an O vacancy holding one H in amorphous InGaZnO4 of low density (5.24 g/cm³), mean over sites
functional: r2SCAN + transition-state theory
remark: a learned potential made the glass; not checked against measurements
log10 k_hop(100 °C) in s⁻¹, minimum-Ea H migration between metal cations, defect charge +1: -4.0
log10 k_hop(250 °C) in s⁻¹, minimum-Ea H migration between metal cations, defect charge +1: 1.0
log10 k_hop(400 °C) in s⁻¹, minimum-Ea H migration between metal cations, defect charge +1: 3.7